Relaxed structures from a DFT study of Au at the Σ17 (410)[001] symmetric tilt grain boundary in fcc Cu

They can include metastable forms and reference structures, such as a clean host or a free molecule. Learned potentials proposed many of the starting structures, and made any amorphous part.

A periodic cell (AuCu161), relaxed in r2SCAN with the first 27 atoms held:
162
Lattice="5.3635 -7.3714 0 5.3635 7.3714 0 0 0 23.923" pbc="T T T"
Cu 3.576 -4.219 0
Cu 7.151 -4.219 0
Cu 1.788 -2.368 0
Cu 5.363 -2.368 0
Cu 8.939 -2.368 0
Cu 3.576 -0.563 0
Cu 7.151 -0.563 0
Cu 5.363 3.152 0
Cu 5.363 6.808 0
Cu 5.363 -5.794 1.153
Cu 3.576 1.577 1.153
Cu 7.151 1.577 1.153
Cu 1.788 -0.205 1.53
Cu 5.363 -0.205 1.53
Cu 8.939 -0.205 1.53
Cu 3.576 -2.046 1.851
Cu 7.151 -2.046 1.851
Cu 5.363 5.325 1.851
Cu 3.576 -2.046 22.072
Cu 7.151 -2.046 22.072
Cu 5.363 5.325 22.072
Cu 1.788 -0.205 22.393
Cu 5.363 -0.205 22.393
Cu 8.939 -0.205 22.393
Cu 5.363 -5.794 22.77
Cu 3.576 1.577 22.77
Cu 7.151 1.577 22.77
Cu 5.364 -3.662 2.191
Cu 3.576 3.71 2.192
Cu 7.151 3.71 2.192
Cu 1.788 2.006 2.732
Cu 5.364 2.005 2.733
Cu 8.94 2.006 2.732
Cu 5.365 -7.18 3.201
Cu 3.577 0.191 3.202
Cu 7.152 0.191 3.202
Cu 1.79 -1.552 3.609
Cu 5.366 -1.553 3.609
Cu 8.941 -1.552 3.609
Cu 3.577 -3.253 4.02
Cu 7.153 -3.253 4.02
Cu 5.365 4.119 4.021
Cu 5.366 -4.968 4.431
Cu 3.578 2.403 4.431
Cu 7.153 2.403 4.431
Cu 5.366 0.648 4.889
Cu 1.791 0.651 4.887
Cu 8.942 0.651 4.887
Cu 3.581 -1.101 5.347
Cu 7.155 -1.101 5.347
Cu 5.367 6.273 5.344
Cu 5.368 -2.827 5.771
Cu 3.579 4.544 5.77
Cu 7.157 4.544 5.77
Cu 3.58 -4.548 6.177
Cu 7.157 -4.548 6.177
Cu 5.369 2.822 6.176
Cu 5.369 -6.273 6.599
Cu 3.582 1.095 6.599
Cu 7.157 1.095 6.599
Cu 1.794 -0.651 7.053
Cu 5.371 -0.656 7.061
Cu 8.947 -0.651 7.054
Cu 3.583 -2.407 7.518
Cu 7.16 -2.407 7.519
Cu 5.371 4.965 7.508
Cu 5.372 -4.12 7.928
Cu 3.588 3.247 7.928
Cu 7.156 3.247 7.928
Cu 1.797 1.549 8.336
Cu 5.371 1.545 8.337
Cu 8.944 1.549 8.336
Cu 3.582 -0.195 8.743
Cu 7.162 -0.196 8.743
Cu 5.372 7.179 8.743
Cu 1.784 -2.004 9.205
Cu 5.373 -2.005 9.223
Cu 8.962 -2.005 9.206
Cu 3.567 -3.716 9.749
Cu 7.178 -3.717 9.75
Cu 5.373 3.66 9.764
Cu 5.372 -5.342 10.088
Cu 3.595 2.033 10.097
Cu 7.15 2.033 10.097
Cu 1.796 0.206 10.421
Cu 5.374 0.197 10.418
Cu 8.952 0.206 10.421
Cu 3.541 -1.564 10.795
Cu 7.206 -1.565 10.795
Cu 5.375 5.799 10.804
Cu 5.373 -6.808 11.958
Au 5.372 -3.143 11.959
Cu 3.592 0.556 11.958
Cu 7.155 0.556 11.958
Cu 1.844 2.328 11.96
Cu 5.372 2.35 11.96
Cu 8.899 2.329 11.959
Cu 3.625 4.209 11.957
Cu 7.119 4.21 11.967
Cu 3.542 -1.566 13.126
Cu 7.205 -1.568 13.125
Cu 5.371 5.796 13.116
Cu 1.794 0.207 13.496
Cu 5.373 0.198 13.499
Cu 8.95 0.207 13.496
Cu 5.372 -5.344 13.83
Cu 3.594 2.032 13.821
Cu 7.15 2.032 13.821
Cu 3.567 -3.718 14.172
Cu 7.177 -3.719 14.172
Cu 5.371 3.658 14.158
Cu 1.782 -2.006 14.713
Cu 5.372 -2.006 14.698
Cu 8.96 -2.006 14.715
Cu 3.581 -0.196 15.176
Cu 7.161 -0.197 15.176
Cu 5.371 7.178 15.176
Cu 1.797 1.547 15.585
Cu 5.371 1.544 15.584
Cu 8.944 1.547 15.585
Cu 5.37 -4.123 15.991
Cu 3.587 3.245 15.992
Cu 7.155 3.245 15.991
Cu 3.581 -2.407 16.401
Cu 7.159 -2.407 16.402
Cu 5.37 4.965 16.412
Cu 1.792 -0.652 16.868
Cu 5.369 -0.656 16.861
Cu 8.945 -0.652 16.868
Cu 5.368 -6.275 17.322
Cu 3.581 1.093 17.322
Cu 7.156 1.094 17.322
Cu 3.58 -4.548 17.745
Cu 7.157 -4.548 17.744
Cu 5.369 2.821 17.745
Cu 5.367 -2.828 18.149
Cu 3.578 4.543 18.151
Cu 7.156 4.543 18.151
Cu 3.58 -1.1 18.574
Cu 7.154 -1.1 18.575
Cu 5.367 6.273 18.578
Cu 1.791 0.65 19.034
Cu 5.367 0.647 19.032
Cu 8.942 0.65 19.034
Cu 5.366 -4.969 19.491
Cu 3.578 2.402 19.491
Cu 7.153 2.402 19.491
Cu 3.577 -3.252 19.902
Cu 7.152 -3.252 19.902
Cu 5.365 4.12 19.902
Cu 1.789 -1.552 20.312
Cu 5.365 -1.552 20.311
Cu 8.94 -1.552 20.312
Cu 5.365 -7.18 20.722
Cu 3.577 0.191 20.721
Cu 7.152 0.191 20.721
Cu 1.789 2.006 21.19
Cu 5.364 2.006 21.189
Cu 8.94 2.007 21.191
Cu 5.364 -3.661 21.73
Cu 3.576 3.71 21.729
Cu 7.151 3.71 21.73

A periodic cell (AuCu161), relaxed in r2SCAN with the first 27 atoms held:
162
Lattice="5.3635 -7.3714 0 5.3635 7.3714 0 0 0 23.923" pbc="T T T"
Cu 3.576 -4.219 0
Cu 7.151 -4.219 0
Cu 1.788 -2.368 0
Cu 5.363 -2.368 0
Cu 8.939 -2.368 0
Cu 3.576 -0.563 0
Cu 7.151 -0.563 0
Cu 5.363 3.152 0
Cu 5.363 6.808 0
Cu 5.363 -5.794 1.153
Cu 3.576 1.577 1.153
Cu 7.151 1.577 1.153
Cu 1.788 -0.205 1.53
Cu 5.363 -0.205 1.53
Cu 8.939 -0.205 1.53
Cu 3.576 -2.046 1.851
Cu 7.151 -2.046 1.851
Cu 5.363 5.325 1.851
Cu 3.576 -2.046 22.072
Cu 7.151 -2.046 22.072
Cu 5.363 5.325 22.072
Cu 1.788 -0.205 22.393
Cu 5.363 -0.205 22.393
Cu 8.939 -0.205 22.393
Cu 5.363 -5.794 22.77
Cu 3.576 1.577 22.77
Cu 7.151 1.577 22.77
Cu 5.363 -3.662 2.189
Cu 3.576 3.709 2.19
Cu 7.151 3.71 2.188
Cu 1.788 2.005 2.73
Cu 5.364 2.005 2.729
Cu 8.939 2.005 2.729
Cu 5.364 -7.18 3.199
Cu 3.576 0.191 3.199
Cu 7.152 0.189 3.196
Cu 1.79 -1.552 3.606
Cu 5.364 -1.554 3.603
Cu 8.942 -1.554 3.603
Cu 3.574 -3.254 4.015
Cu 7.153 -3.255 4.015
Cu 5.368 4.117 4.016
Cu 5.362 -4.97 4.427
Cu 3.581 2.401 4.427
Cu 7.153 2.397 4.425
Cu 5.37 0.645 4.882
Cu 8.938 0.645 4.883
Cu 1.79 0.652 4.883
Cu 3.581 -1.101 5.339
Cu 7.155 -1.104 5.336
Cu 5.366 6.271 5.339
Cu 5.363 -2.829 5.758
Cu 3.585 4.542 5.758
Cu 7.156 4.542 5.764
Cu 3.57 -4.556 6.168
Cu 7.156 -4.548 6.167
Cu 5.379 2.815 6.168
Cu 5.359 -6.278 6.59
Cu 3.591 1.093 6.59
Cu 7.157 1.084 6.601
Cu 1.795 -0.652 7.04
Cu 5.373 -0.66 7.053
Cu 8.944 -0.66 7.053
Cu 3.579 -2.409 7.503
Cu 7.158 -2.402 7.492
Cu 5.375 4.962 7.503
Cu 5.348 -4.125 7.901
Cu 3.607 3.246 7.901
Cu 7.159 3.245 7.93
Cu 1.795 1.538 8.304
Cu 5.387 1.537 8.339
Cu 8.93 1.537 8.338
Cu 3.588 -0.197 8.732
Cu 5.368 7.174 8.732
Cu 7.16 -0.222 8.76
Cu 1.797 -1.992 9.185
Cu 5.351 -2.017 9.219
Cu 8.97 -2.017 9.217
Cu 7.16 -3.71 9.611
Cu 3.557 -3.706 9.768
Cu 5.4 3.665 9.768
Cu 5.337 -5.342 10.051
Cu 3.619 2.031 10.052
Cu 7.16 2.012 10.108
Cu 1.798 0.222 10.394
Cu 5.369 0.177 10.431
Cu 8.953 0.175 10.431
Cu 3.538 -1.553 10.8
Cu 7.162 -1.639 10.803
Cu 5.421 5.818 10.8
Cu 5.377 -6.793 11.958
Au 7.158 -4.808 11.958
Cu 5.202 -3.042 11.969
Cu 7.161 0.507 11.958
Cu 3.58 0.579 11.958
Cu 5.393 2.342 11.96
Cu 8.928 2.341 11.959
Cu 7.161 4.202 11.959
Cu 3.753 4.327 11.969
Cu 3.532 -1.553 13.122
Cu 7.16 -1.638 13.118
Cu 5.425 5.817 13.121
Cu 1.796 0.227 13.524
Cu 5.367 0.178 13.487
Cu 8.953 0.177 13.487
Cu 7.16 2.01 13.81
Cu 5.335 -5.34 13.866
Cu 3.619 2.031 13.865
Cu 3.554 -3.707 14.153
Cu 5.401 3.663 14.153
Cu 7.159 -3.711 14.308
Cu 1.795 -1.99 14.739
Cu 5.348 -2.017 14.701
Cu 8.97 -2.018 14.701
Cu 3.587 -0.196 15.188
Cu 7.159 -0.221 15.159
Cu 5.367 7.175 15.188
Cu 1.794 1.539 15.618
Cu 5.387 1.537 15.583
Cu 8.93 1.537 15.583
Cu 5.346 -4.126 16.018
Cu 3.607 3.245 16.018
Cu 7.159 3.243 15.99
Cu 3.578 -2.408 16.418
Cu 7.158 -2.402 16.426
Cu 5.374 4.963 16.418
Cu 1.793 -0.651 16.883
Cu 5.371 -0.659 16.868
Cu 8.942 -0.66 16.868
Cu 5.358 -6.279 17.331
Cu 3.59 1.093 17.331
Cu 7.156 1.083 17.319
Cu 3.57 -4.555 17.753
Cu 7.156 -4.548 17.754
Cu 5.379 2.816 17.753
Cu 5.362 -2.829 18.163
Cu 3.584 4.542 18.163
Cu 7.155 4.542 18.157
Cu 3.58 -1.099 18.583
Cu 7.155 -1.103 18.584
Cu 5.366 6.272 18.583
Cu 5.37 0.645 19.038
Cu 8.939 0.645 19.039
Cu 1.791 0.652 19.038
Cu 5.362 -4.97 19.495
Cu 3.581 2.401 19.495
Cu 7.153 2.397 19.497
Cu 3.574 -3.253 19.907
Cu 7.153 -3.253 19.907
Cu 5.368 4.118 19.907
Cu 1.789 -1.551 20.315
Cu 5.364 -1.554 20.317
Cu 8.941 -1.554 20.317
Cu 5.364 -7.18 20.724
Cu 3.577 0.191 20.724
Cu 7.152 0.189 20.726
Cu 1.789 2.007 21.193
Cu 5.364 2.006 21.194
Cu 8.94 2.006 21.194
Cu 5.363 -3.661 21.732
Cu 3.576 3.71 21.732
Cu 7.152 3.71 21.733

A periodic cell (AuCu161), relaxed in r2SCAN with the first 27 atoms held:
162
Lattice="5.3635 -7.3714 0 5.3635 7.3714 0 0 0 23.923" pbc="T T T"
Cu 3.576 -4.219 0
Cu 7.151 -4.219 0
Cu 1.788 -2.368 0
Cu 5.363 -2.368 0
Cu 8.939 -2.368 0
Cu 3.576 -0.563 0
Cu 7.151 -0.563 0
Cu 5.363 3.152 0
Cu 5.363 6.808 0
Cu 5.363 -5.794 1.153
Cu 3.576 1.577 1.153
Cu 7.151 1.577 1.153
Cu 1.788 -0.205 1.53
Cu 5.363 -0.205 1.53
Cu 8.939 -0.205 1.53
Cu 3.576 -2.046 1.851
Cu 7.151 -2.046 1.851
Cu 5.363 5.325 1.851
Cu 3.576 -2.046 22.072
Cu 7.151 -2.046 22.072
Cu 5.363 5.325 22.072
Cu 1.788 -0.205 22.393
Cu 5.363 -0.205 22.393
Cu 8.939 -0.205 22.393
Cu 5.363 -5.794 22.77
Cu 3.576 1.577 22.77
Cu 7.151 1.577 22.77
Cu 5.365 -3.662 2.19
Cu 3.575 3.71 2.19
Cu 7.152 3.71 2.187
Cu 1.788 2.005 2.731
Cu 5.363 2.007 2.727
Cu 8.941 2.007 2.727
Cu 5.367 -7.181 3.198
Cu 3.574 0.19 3.198
Cu 7.152 0.191 3.196
Cu 1.79 -1.555 3.605
Cu 5.365 -1.554 3.605
Cu 8.943 -1.554 3.605
Cu 3.578 -3.256 4.015
Cu 7.153 -3.254 4.019
Cu 5.365 4.116 4.015
Cu 5.367 -4.971 4.428
Cu 3.576 2.4 4.428
Cu 7.153 2.402 4.422
Cu 1.791 0.646 4.887
Cu 5.363 0.65 4.876
Cu 8.945 0.65 4.876
Cu 3.577 -1.104 5.339
Cu 7.156 -1.099 5.333
Cu 5.371 6.268 5.339
Cu 5.365 -2.831 5.764
Cu 3.584 4.541 5.764
Cu 7.156 4.539 5.763
Cu 3.581 -4.552 6.17
Cu 7.157 -4.554 6.176
Cu 5.369 2.819 6.17
Cu 5.369 -6.281 6.597
Cu 3.581 1.09 6.596
Cu 7.157 1.097 6.582
Cu 5.367 -0.647 7.035
Cu 8.95 -0.647 7.035
Cu 1.795 -0.668 7.057
Cu 3.576 -2.411 7.51
Cu 7.159 -2.393 7.481
Cu 5.378 4.96 7.51
Cu 5.356 -4.129 7.918
Cu 3.6 3.241 7.918
Cu 7.16 3.247 7.925
Cu 1.795 1.501 8.326
Cu 5.381 1.541 8.327
Cu 8.936 1.542 8.328
Cu 3.584 -0.214 8.749
Cu 7.16 -0.178 8.726
Cu 5.373 7.158 8.749
Cu 1.798 -2.021 9.242
Cu 8.962 -1.951 9.182
Cu 5.36 -1.95 9.181
Cu 3.596 -3.712 9.753
Cu 5.362 3.659 9.752
Au 7.16 -3.711 9.873
Cu 5.312 -5.415 10.093
Cu 3.645 1.955 10.094
Cu 7.16 2.061 10.108
Cu 1.798 0.173 10.45
Cu 5.387 0.223 10.434
Cu 8.936 0.222 10.433
Cu 3.617 -1.591 10.82
Cu 7.161 -1.456 10.839
Cu 5.343 5.779 10.82
Cu 7.16 4.221 11.917
Cu 5.362 -6.834 11.983
Cu 3.597 0.538 11.983
Cu 7.161 0.619 11.991
Cu 5.363 2.385 11.975
Cu 8.957 2.385 11.976
Cu 5.38 -3.15 12.125
Cu 1.796 2.287 12.053
Cu 3.575 4.221 12.129
Cu 3.569 -1.593 13.13
Cu 7.16 -1.552 13.144
Cu 5.387 5.778 13.13
Cu 1.796 0.179 13.512
Cu 5.377 0.206 13.514
Cu 8.943 0.206 13.514
Cu 5.368 -5.346 13.841
Cu 3.588 2.026 13.842
Cu 7.16 2.059 13.847
Cu 3.592 -3.718 14.183
Cu 7.159 -3.71 14.176
Cu 5.364 3.653 14.183
Cu 1.796 -2.02 14.726
Cu 5.369 -2.009 14.711
Cu 8.949 -2.009 14.711
Cu 3.584 -0.203 15.183
Cu 7.159 -0.189 15.193
Cu 5.369 7.168 15.183
Cu 1.795 1.542 15.59
Cu 5.37 1.545 15.599
Cu 8.947 1.546 15.599
Cu 5.374 -4.126 16.004
Cu 3.579 3.246 16.004
Cu 7.158 3.246 16.011
Cu 3.585 -2.41 16.417
Cu 7.158 -2.405 16.412
Cu 5.367 4.962 16.417
Cu 1.793 -0.656 16.871
Cu 5.368 -0.656 16.872
Cu 8.945 -0.655 16.872
Cu 5.37 -6.279 17.327
Cu 3.579 1.092 17.327
Cu 7.156 1.094 17.335
Cu 3.583 -4.55 17.755
Cu 7.156 -4.55 17.751
Cu 5.366 2.822 17.755
Cu 5.369 -2.828 18.158
Cu 3.577 4.543 18.158
Cu 7.155 4.544 18.16
Cu 3.579 -1.1 18.581
Cu 7.155 -1.1 18.582
Cu 5.367 6.271 18.581
Cu 1.791 0.648 19.038
Cu 5.365 0.648 19.039
Cu 8.944 0.648 19.038
Cu 5.367 -4.97 19.496
Cu 3.576 2.401 19.496
Cu 7.153 2.403 19.497
Cu 3.578 -3.252 19.907
Cu 7.153 -3.252 19.907
Cu 5.364 4.12 19.907
Cu 1.789 -1.552 20.316
Cu 5.365 -1.552 20.315
Cu 8.94 -1.552 20.315
Cu 5.365 -7.18 20.724
Cu 3.576 0.191 20.724
Cu 7.153 0.191 20.724
Cu 1.789 2.006 21.194
Cu 5.364 2.006 21.193
Cu 8.94 2.007 21.193
Cu 5.364 -3.661 21.733
Cu 3.576 3.71 21.733
Cu 7.152 3.711 21.733

A periodic cell (AuCu161), relaxed in r2SCAN with the first 27 atoms held:
162
Lattice="5.3635 -7.3714 0 5.3635 7.3714 0 0 0 23.923" pbc="T T T"
Cu 3.576 -4.219 0
Cu 7.151 -4.219 0
Cu 1.788 -2.368 0
Cu 5.363 -2.368 0
Cu 8.939 -2.368 0
Cu 3.576 -0.563 0
Cu 7.151 -0.563 0
Cu 5.363 3.152 0
Cu 5.363 6.808 0
Cu 5.363 -5.794 1.153
Cu 3.576 1.577 1.153
Cu 7.151 1.577 1.153
Cu 1.788 -0.205 1.53
Cu 5.363 -0.205 1.53
Cu 8.939 -0.205 1.53
Cu 3.576 -2.046 1.851
Cu 7.151 -2.046 1.851
Cu 5.363 5.325 1.851
Cu 3.576 -2.046 22.072
Cu 7.151 -2.046 22.072
Cu 5.363 5.325 22.072
Cu 1.788 -0.205 22.393
Cu 5.363 -0.205 22.393
Cu 8.939 -0.205 22.393
Cu 5.363 -5.794 22.77
Cu 3.576 1.577 22.77
Cu 7.151 1.577 22.77
Cu 5.366 -3.664 2.187
Cu 3.575 3.707 2.187
Cu 7.151 3.707 2.185
Cu 1.788 2 2.729
Cu 5.362 2.001 2.724
Cu 8.941 2.001 2.724
Cu 5.366 -7.187 3.196
Cu 3.575 0.184 3.195
Cu 7.152 0.182 3.192
Cu 1.79 -1.562 3.599
Cu 5.365 -1.562 3.6
Cu 8.942 -1.562 3.601
Cu 3.577 -3.265 4.008
Cu 7.153 -3.264 4.015
Cu 5.365 4.106 4.009
Cu 5.365 -4.982 4.423
Cu 3.578 2.389 4.423
Cu 7.154 2.386 4.414
Cu 1.791 0.634 4.881
Cu 5.367 0.635 4.871
Cu 8.942 0.635 4.871
Cu 3.576 -1.118 5.329
Cu 7.156 -1.113 5.327
Cu 5.371 6.253 5.33
Cu 5.361 -2.844 5.754
Cu 3.588 4.526 5.754
Cu 7.156 4.521 5.75
Cu 3.573 -4.573 6.157
Cu 7.156 -4.572 6.165
Cu 5.377 2.797 6.157
Cu 5.364 -6.304 6.584
Cu 3.587 1.066 6.584
Cu 7.157 1.075 6.586
Cu 1.795 -0.687 7.045
Cu 5.367 -0.668 7.03
Cu 8.95 -0.668 7.03
Cu 3.563 -2.431 7.493
Cu 7.159 -2.425 7.468
Cu 5.392 4.939 7.492
Cu 5.348 -4.159 7.89
Cu 3.607 3.212 7.89
Cu 7.16 3.226 7.919
Cu 1.795 1.479 8.301
Cu 5.379 1.521 8.327
Cu 8.938 1.521 8.327
Cu 3.584 -0.228 8.742
Cu 7.16 -0.217 8.723
Cu 5.373 7.142 8.742
Cu 5.339 -2.027 9.135
Cu 8.983 -2.028 9.134
Cu 1.798 -2.028 9.24
Cu 7.159 -3.836 9.581
Cu 3.58 -3.731 9.746
Cu 5.378 3.64 9.743
Cu 5.358 -5.366 10.074
Cu 3.598 2.007 10.075
Cu 7.16 2.024 10.1
Cu 1.798 0.183 10.429
Cu 5.372 0.2 10.417
Cu 8.951 0.199 10.418
Cu 3.62 -1.601 10.819
Cu 5.34 5.769 10.818
Au 7.163 -1.757 10.899
Cu 1.796 2.406 11.923
Cu 7.161 4.217 11.903
Cu 5.375 -6.802 11.956
Cu 3.584 0.571 11.956
Cu 7.16 0.573 11.986
Cu 5.379 2.363 11.957
Cu 8.94 2.361 11.958
Cu 5.296 -3.175 12.259
Cu 3.657 4.195 12.264
Cu 3.527 -1.549 13.132
Cu 5.429 5.82 13.132
Cu 7.159 -1.515 13.297
Cu 1.796 0.248 13.503
Cu 5.354 0.224 13.521
Cu 8.965 0.223 13.521
Cu 5.368 -5.32 13.823
Cu 7.16 2.038 13.836
Cu 3.587 2.052 13.824
Cu 3.56 -3.702 14.173
Cu 7.159 -3.711 14.184
Cu 5.395 3.668 14.174
Cu 5.322 -1.991 14.737
Cu 8.996 -1.992 14.737
Cu 1.796 -1.984 14.751
Cu 3.569 -0.175 15.194
Cu 7.158 -0.143 15.236
Cu 5.384 7.196 15.194
Cu 1.794 1.564 15.599
Cu 5.363 1.564 15.603
Cu 8.954 1.564 15.603
Cu 5.367 -4.112 16.002
Cu 3.585 3.259 16.002
Cu 7.159 3.251 16.005
Cu 3.572 -2.398 16.434
Cu 7.157 -2.385 16.396
Cu 5.38 4.972 16.434
Cu 1.793 -0.636 16.893
Cu 5.358 -0.638 16.883
Cu 8.954 -0.638 16.883
Cu 5.372 -6.262 17.338
Cu 3.576 1.11 17.338
Cu 7.156 1.115 17.353
Cu 3.583 -4.539 17.76
Cu 7.156 -4.532 17.751
Cu 5.366 2.832 17.76
Cu 5.37 -2.817 18.155
Cu 7.155 4.548 18.168
Cu 3.576 4.555 18.155
Cu 3.578 -1.089 18.591
Cu 7.155 -1.09 18.579
Cu 5.368 6.282 18.591
Cu 1.791 0.663 19.049
Cu 5.364 0.659 19.047
Cu 8.945 0.659 19.047
Cu 5.368 -4.959 19.502
Cu 3.575 2.412 19.502
Cu 7.153 2.412 19.507
Cu 3.58 -3.245 19.909
Cu 7.153 -3.244 19.907
Cu 5.362 4.126 19.909
Cu 1.789 -1.548 20.319
Cu 5.366 -1.547 20.316
Cu 8.939 -1.547 20.316
Cu 5.365 -7.175 20.728
Cu 3.576 0.196 20.728
Cu 7.153 0.195 20.725
Cu 1.789 2.014 21.2
Cu 5.363 2.013 21.198
Cu 8.941 2.013 21.198
Cu 5.365 -3.658 21.736
Cu 3.576 3.713 21.736
Cu 7.152 3.713 21.737

A periodic cell (AuCu162), relaxed in r2SCAN with the first 27 atoms held:
163
Lattice="5.3635 -7.3714 0 5.3635 7.3714 0 0 0 23.923" pbc="T T T"
Cu 3.576 -4.219 0
Cu 7.151 -4.219 0
Cu 1.788 -2.368 0
Cu 5.363 -2.368 0
Cu 8.939 -2.368 0
Cu 3.576 -0.563 0
Cu 7.151 -0.563 0
Cu 5.363 3.152 0
Cu 5.363 6.808 0
Cu 5.363 -5.794 1.153
Cu 3.576 1.577 1.153
Cu 7.151 1.577 1.153
Cu 1.788 -0.205 1.53
Cu 5.363 -0.205 1.53
Cu 8.939 -0.205 1.53
Cu 3.576 -2.046 1.851
Cu 7.151 -2.046 1.851
Cu 5.363 5.325 1.851
Cu 3.576 -2.046 22.072
Cu 7.151 -2.046 22.072
Cu 5.363 5.325 22.072
Cu 1.788 -0.205 22.393
Cu 5.363 -0.205 22.393
Cu 8.939 -0.205 22.393
Cu 5.363 -5.794 22.77
Cu 3.576 1.577 22.77
Cu 7.151 1.577 22.77
Cu 5.364 -3.661 2.178
Cu 3.576 3.71 2.182
Cu 7.152 3.71 2.182
Cu 1.788 2.007 2.719
Cu 5.364 2.004 2.726
Cu 8.94 2.007 2.719
Cu 5.364 -7.184 3.19
Cu 3.578 0.187 3.195
Cu 7.151 0.187 3.195
Cu 1.795 -1.556 3.599
Cu 5.365 -1.557 3.599
Cu 8.937 -1.556 3.599
Cu 3.584 -3.258 4.005
Cu 7.147 -3.257 4.005
Cu 5.365 4.12 4.002
Cu 5.366 -4.972 4.412
Cu 3.573 2.399 4.409
Cu 7.158 2.399 4.41
Cu 1.789 0.646 4.865
Cu 5.367 0.638 4.878
Cu 8.943 0.646 4.865
Cu 3.588 -1.111 5.336
Cu 7.148 -1.111 5.336
Cu 5.367 6.264 5.318
Cu 3.564 4.534 5.746
Cu 7.172 4.535 5.745
Cu 5.368 -2.831 5.758
Cu 5.369 2.821 6.121
Cu 3.588 -4.553 6.154
Cu 7.149 -4.553 6.155
Cu 5.368 -6.278 6.572
Cu 3.575 1.084 6.565
Cu 7.163 1.084 6.566
Cu 1.79 -0.665 7.013
Cu 8.95 -0.666 7.014
Cu 5.371 -0.67 7.068
Cu 5.372 4.933 7.445
Cu 3.595 -2.415 7.517
Cu 7.147 -2.416 7.519
Cu 5.371 -4.115 7.914
Cu 3.577 3.233 7.89
Cu 7.166 3.234 7.891
Cu 5.371 1.576 8.236
Cu 1.796 1.529 8.296
Cu 8.945 1.529 8.297
Cu 3.556 -0.217 8.712
Cu 7.189 -0.218 8.712
Cu 5.372 7.155 8.701
Cu 1.736 -2.024 9.134
Cu 9.013 -2.028 9.136
Cu 5.372 -2 9.301
Cu 3.567 -3.75 9.716
Cu 7.177 -3.754 9.715
Cu 5.376 3.638 9.756
Cu 5.37 -5.407 10.015
Cu 3.591 2.018 10.062
Cu 7.157 2.016 10.062
Cu 5.374 0.333 10.236
Cu 1.787 0.206 10.399
Cu 8.961 0.201 10.399
Cu 3.373 -1.633 10.773
Cu 7.372 -1.637 10.77
Cu 5.377 5.805 10.797
Cu 5.373 -6.78 11.957
Au 5.372 -3.585 11.955
Cu 5.374 -1.186 11.966
Cu 3.635 0.503 11.958
Cu 7.114 0.499 11.959
Cu 1.973 2.245 11.959
Cu 8.771 2.245 11.958
Cu 5.375 2.31 11.959
Cu 3.709 4.161 11.961
Cu 7.039 4.166 11.969
Cu 7.378 -1.641 13.146
Cu 5.37 5.804 13.122
Cu 3.373 -1.633 13.151
Cu 1.784 0.206 13.517
Cu 8.961 0.204 13.517
Cu 5.372 0.344 13.683
Cu 5.371 -5.407 13.898
Cu 3.586 2.019 13.855
Cu 7.158 2.018 13.856
Cu 3.568 -3.751 14.204
Cu 7.173 -3.752 14.205
Cu 5.372 3.636 14.166
Cu 5.374 -1.996 14.619
Cu 1.731 -2.025 14.785
Cu 9.01 -2.027 14.787
Cu 3.553 -0.214 15.207
Cu 7.189 -0.216 15.205
Cu 5.37 7.155 15.218
Cu 1.794 1.529 15.623
Cu 8.946 1.53 15.623
Cu 5.37 1.577 15.687
Cu 5.37 -4.116 16.003
Cu 3.574 3.232 16.03
Cu 7.166 3.233 16.029
Cu 3.594 -2.413 16.4
Cu 7.145 -2.414 16.403
Cu 5.37 4.933 16.476
Cu 1.788 -0.664 16.907
Cu 5.369 -0.667 16.853
Cu 8.948 -0.664 16.907
Cu 5.368 -6.279 17.348
Cu 3.573 1.084 17.355
Cu 7.164 1.084 17.355
Cu 3.588 -4.552 17.766
Cu 7.148 -4.553 17.766
Cu 5.368 2.822 17.8
Cu 5.366 -2.831 18.161
Cu 3.563 4.536 18.175
Cu 7.172 4.536 18.175
Cu 3.587 -1.108 18.585
Cu 7.147 -1.108 18.586
Cu 5.367 6.266 18.603
Cu 5.367 0.639 19.042
Cu 1.789 0.646 19.056
Cu 8.944 0.646 19.056
Cu 5.365 -4.971 19.51
Cu 3.573 2.4 19.512
Cu 7.158 2.399 19.512
Cu 3.584 -3.256 19.917
Cu 7.146 -3.255 19.917
Cu 5.365 4.122 19.921
Cu 1.795 -1.555 20.321
Cu 5.365 -1.555 20.321
Cu 8.935 -1.555 20.322
Cu 5.364 -7.183 20.733
Cu 3.578 0.188 20.728
Cu 7.151 0.188 20.728
Cu 1.788 2.008 21.203
Cu 5.364 2.005 21.197
Cu 8.94 2.008 21.203
Cu 5.364 -3.66 21.743
Cu 3.576 3.711 21.739
Cu 7.152 3.711 21.74
